Computed values

LDA (VWN) run on MgCdSSe in P3m1, at 4 GPa finished: calculated band gap = 1.33 eV
HSE06 run on ordered ReAs₁.₅P₂.₅ in P1, No. 1 finished: calculated band gap = 0.51 eV